Simulation summary

* In$_2$O$_3$ (amorphous), O atom (bonded to 3 In; 1.67 Å from the defect) at interstitial H (charge -1; as a hydroxyl; nearest metals In at 2.5 Å, In at 2.6 Å, In at 2.7 Å, In at 2.8 Å and In at 2.9 Å): LAK on r²SCAN geometries (remark: such values missed their lab check; a learned potential made the glass; it may ionize in a larger cell; metals trap two of the electrons, and in HSE06 such forms are almost never as stable as charge +1; includes a lasting rearrangement of the glass) oxygen-17 quadrupolar coupling C_Q 3.21 MHz
* bare alpha-Al$_2$O$_3$(0001), etch step SF6(g) → 3 F (each on 1 Al) + SF3 (near the surface, with no covalent bond to it), where the SF3 is held as a cation (SF6 breaking its S-F bond), periodic surface cell, 1.37 nm² in area: HSE06-D3(BJ)//r²SCAN+rVV10 (remark: not checked against measurements; a spin crossing wasn't calculated; the saddle may be that of another motion) reaction barrier with respect to the adsorbed reactant 1.64 eV, relative energy of the transition state, with the separated reactants as zero 1.22 eV, reverse reaction barrier 2.59 eV, overall activation energy, taken as the largest climb from any state to a later one 1.64 eV
* isolated W atom adsorbed on Mo(110) covered by two pseudomorphic Pd overlayers: r²SCAN+rVV10 (remark: not checked against measurements; a lower site may have been missed; the adatom is metastable, as it's lower once it enters or rearranges the surface; it may sink or react before it hops; the adatom is partly embedded, or the surface buckles under it; the added element's arrangement is assumed) minimum activation energy for surface diffusion by hopping 0.570 eV
* monoclinic HfO$_2$, N$_{\mathrm{O}}$-N$_{\mathrm{O}}$ pair, 3-fold Hf-coordinated O site (mean distance 2.08 Å) and 3-fold Hf-coordinated O site (mean distance 2.08 Å), total magnetic moment 1 μB for q = +1 and 0 μB for q = 0: r2SCAN (remark: it has rearranged away from the named sites; one charge is never the lowest (negative U); such energies were too low in their lab check) E$_{em}$^vert (e⁻ capture, initial q = +1) 1.27 eV, vertical excitation energy from the defect level to the CBM, initial charge state 0 3.86 eV
* α-cristobalite SiO$_2$(101) at 4.9 OCH$_3$/nm², etch step (*O)3Si(OCH3) + HF(g) → (*O)2SiF(OCH3) + *OH (HF breaking the Si-O back bond), simulation box with 1.63 nm² in-plane area: HSE06-D3(BJ)//r²SCAN+rVV10 theoretical initial thin-slab band gap including surface states 6.95 eV, slab HOMO energy vs. vacuum before the reaction step -7.59 eV, position of the slab's lowest empty level prior to reaction, with the vacuum level set to zero -0.64 eV, theoretical HOMO–LUMO gap of the thin slab at the transition state, including surface states 6.90 eV
* parallel-aligned 2L GaSe under interlayer sliding from AbbA-BccB to AbbA-CaaC stacking, +2% in-plane biaxial strain, sites labeled bottom to top, uppercase for anions and lowercase for cations: rev-vdW-DF2 (remark: not checked against measurements; sensitive to the choice of valence shells) interlayer binding energy E$_b$ 15.48 meV/Å², energy barrier to lateral sliding of the layers 16.27 meV per unit cell, areal sliding energy barrier 1.262 meV/Å², max. interlayer shear stress 285 MPa
* monoclinic O$_2$Zr, Ca$_{\mathrm{Zr}}$-Ti$_{\mathrm{Zr}}$ pair, charge -1, spin 1/2, about C1 symmetry, nucleus: Ti with 6 O at 1.84 to 2.15 Å, part of the defect, 2.83 Å from the atom with the most spin: HSE06 (remark: transition-metal guests' couplings missed their lab check; this charge is never the stable one) ⁴⁷Ti Fermi contact term a$_{iso}$ 2.14 MHz, ⁴⁷Ti anisotropic hyperfine coupling b (A∥ = a + 2b) -0.11 MHz
* bilayer of GaSe-type Ga2SSe (Se-Ga-Ga-S from the bottom) on ZrS2 in AbC AbbA stacking, stacking order: bottom → top, anions: uppercase, in-plane lattices: strained to match: LDA (remark: not checked against measurements) absolute VBM position (referenced to the vacuum above) -6.139 eV, conduction band minimum relative to the top vacuum level -5.648 eV
* gaseous TiCl3(hmds), name: (bis(trimethylsilyl)amido)trichlorotitanium: binary-encounter-Bethe (BEB) theory on G0W0 levels//ωB97X-D3(BJ) (remark: not checked against measurements) total electron-impact ionization cross section at 10 eV 0.0129 Å², total electron-impact ionization cross section at 12 eV 0.771 Å², total electron-impact ionization cross section at 15 eV 5.43 Å², total electron-impact ionization cross section at 20 eV 15.6 Å², total electron-impact ionization cross section at 30 eV 29.2 Å², total electron-impact ionization cross section at 50 eV 39.6 Å²
* amorphous In-Ga-Zn oxide (In:Ga:Zn = 2:3:1), Ga atom (bonded to 4 O; 3.93 Å from the defect) at an O vacancy holding one H (charge -1; as H on metal; the missing O was bonded to 2 In and 2 Ga; nearest metals In at 1.6 Å, In at 2.1 Å, Ga at 2.2 Å, Ga at 2.3 Å and Zn at 3.4 Å): r2SCAN (remark: not checked against measurements; a learned potential made the glass; metals trap two of the electrons, and in HSE06 such forms are almost never as stable as charge +1; without the cell's charged background, about 0.2 eV higher per unit of positive charge; with the core hole its sign may differ) Ga 1s binding energy shift in the initial-state approximation, relative to the Ga mean in the pristine film -0.03 eV, Ga 1s binding energy shift without final-state effects, relative to the same atom in the absence of the defect -0.08 eV
* polar o-ZrO$_2$ co-doped with cation-site Nb (6.25%) and anion-site N (3.12%), fully relaxed at zero stress, one Zr$_{30}$Nb$_2$O$_{62}$N$_2$ special quasirandom structure, uniform switching path that exchanges the polar and spacer layers: HSE06 on r²SCAN+rVV10 geometries (remark: the band's highest image may be no saddle; another path to the same state is lower) theoretical energy gap (at the transition state) 4.85 eV
* excess Ba atom in non-crystalline La$_2$O$_3$, net charge +2, mean of the cells: r2SCAN (remark: a learned potential made the glass) QTAIM charge of Ba at the start of migration 1.53 e, total spin magnetic moment at the initial NEB endpoint 0.0 Bohr magnetons, nearest-neighbour distance of Ba in the initial state of migration 2.51 Å, glass strain energy at the initial minimum of the migration path 1.23 eV
* near-interface V_As in a pseudomorphic In$_{0.5}$Ga$_{0.5}$As/InP(001) heterostructure, z = 3.7 Å into In$_{0.5}$Ga$_{0.5}$As, with z = 0 at interface 1, site surrounded by 2 Ga and 2 In nearest neighbours: HSE06 (remark: one site in one model; shallow levels aren't counted) stable charge from the valence band maximum to the conduction band minimum of In$_{0.5}$Ga$_{0.5}$As 1 e
* CN$_4$Si$_2$ [No. 41], H$_{\mathrm{N}}$ center, Wyckoff 8b site, 1-fold coordinated by C, mean neighbour distance 1.21 Å: G0W0@r²SCAN + r²SCAN relaxation energies (remark: an unsure finite-size correction; the carriers may be the host's own; a charge may not be stable; the host's gap may be too narrow; not converged with the cell's size; not checked against measurements) ε(−2/−3) − E$_v$ 6.17 eV
* otherwise H-terminated diamond(001)-(2×1) surface, reaction C2H5* → H* + C2H4(g) (β-hydride elimination; the group's β H atom goes to the C atom that bore the alkyl) at the two atoms of one dimer (C-C2H5 and C-H), slab model with a 1.01 nm² lateral cell: r²SCAN+rVV10 (remark: not checked against measurements) ΔE$_{rxn}$ (separated products) 1.03 eV
* Si dangling bond backed by two O and one Si near the SiO$_2$/Si(111) interface, 1.4 Å into the amorphous SiO2 from interface 1, total charge 0, reaction: Si• + NH3 → Si-NH2 + H: LC-ωPBE (remark: one path at one site in one model; the bonds that change differ from those named; the released atom ends up bonded, not free; only one step of a longer route, starting from an intermediate; not checked against measurements) transition-state energy relative to the isolated neutral dangling bond and gas-phase NH$_3$ -0.13 eV
* reaction Ru(CH2CHCHCH2)(PhEt)* → Ru(PhEt)* + CH2CHCHCH2* on Ru(0001) precovered with 7.5 NH per nm², 1.59 nm² cell, PhEt: ethylbenzene: harmonic transition-state theory on rev-vdW-DF2 (remark: this method missed its lab check on clean surfaces' barriers; an adsorbate's ring lies on the surface, and has nearly left its metal; the layer has a lower arrangement that the search missed; the barrier may be far too high, as the path may not begin at the reactant's lowest pose; a lower path may have been missed; only an estimate, as no saddle converged; may be too fast, as any rise to the separated fragments isn't counted) log10 of the forward rate coefficient in s⁻¹ at 200 °C -3.2, log10 of the forward rate coefficient in s⁻¹ at 300 °C 0.2, log10 of the forward rate coefficient in s⁻¹ at 400 °C 2.6
* hexagonal La$_2$O$_3$, C$_{\mathrm{La}}$ center, total spin moment of 2 μB in the -3 charge state and 1 μB in the -4 charge state: HISS (remark: the same atoms are lower as another defect; this method missed its lab check) ε(−3/−4) − E$_v$ 4.97 eV, E$_c$ − ε(−3/−4) 0.92 eV
* the reaction Si3H8* → SiH3SiH2SiH2* + H* on Ni-terminated δ-Ni2Si(100) (axes b < a < c) precovered with 5.7 CO per nm², 1.05 nm² cell: rev-vdW-DF2 (remark: the layer rearranges into a higher form than its reference, and a lower one may exist) breaking Si-H bond distance at the TS 2.23 Å, magnitude of the imaginary vibrational wavenumber at the saddle point, slab kept rigid 373 1/cm, net Bader charge of the adsorbate at the transition state 0.07 e, zero-point energy contribution to the forward activation barrier -0.04 eV
* a Si vacancy near the interface of SiO2 on the polar faces of 4H-SiC (model 3), 3.2 Å into the 4H-SiC from interface 1, the Si face, (0001), of 4H-SiC against SiO2, at a site bonded to 4 C: HSE06 (remark: one site in one model; the defect moves or rebonds away from this site; this method missed its lab check) C-13 isotropic hyperfine constant (A$_{iso}$) on the maximum-spin atom, charge state +1 120.3 MHz
* CSi [No. 186], boron interstitial at the 90-degree C-core basal-plane Shockley partial, 4H polytype, Burgers vector 1/3⟨1-100⟩, line along ⟨11-20⟩, glide plane (0001), core structure: glide set, with the single-period reconstruction, one defect per 12.3 Å of line: dielectric-dependent r²SCAN hybrid on r²SCAN geometries (remark: the same calculation in r2SCAN missed its lab check in Si; the clean core has a lower form, which was corrected for) dislocation binding energy with the Fermi level at the middle of the band gap, positive if attractive, defect charge +1 in the bulk and -1 at the dislocation core 5.32 eV
* reaction MoO2Br2(g) + 3/2 Si2Cl6(g) + 13/2 H2(g) → MoSi2(s) + SiBr2(g) + 9 HCl(g) + 2 H2O(g): ωB97M-V with measured sublimation enthalpies and rev-vdW-DF2's formation energy of the solid (remark: this method missed its lab check) reaction enthalpy ΔH at T = 298 K 4.09 eV
* NH$_2$/NH-terminated a-Si$_3$N$_4$ with 6.9 HF/nm² adsorbed (rearranged structure), removal of one surface atom as SiF4(g), periodic surface cell, 1.16 nm² in area: HSE06//r²SCAN+rVV10 (remark: not checked against measurements; a rebuilt layer, which a real surface needn't reach; an upper bound; one patch of a glass that a learned potential made; the starting surface has a lower form) ΔE$_{removal}$ at the most favorable site found, with any ligands drawn from the surface 4.72 eV
* lone Ti adatom on biaxially stretched single-layer WS$_2$ (3% tensile strain): transition-state theory on r²SCAN+rVV10 (remark: this method missed its lab check on barriers; may depend on the cell and k-mesh) surface-diffusion hop rate per path, lowest-barrier direction, 25 °C 120000 s⁻¹, surface-diffusion hop rate per path, lowest-barrier direction, 100 °C 4.3e+06 s⁻¹, surface-diffusion hop rate per path, lowest-barrier direction, 250 °C 2.4e+08 s⁻¹, surface-diffusion hop rate per path, lowest-barrier direction, 400 °C 2.3e+09 s⁻¹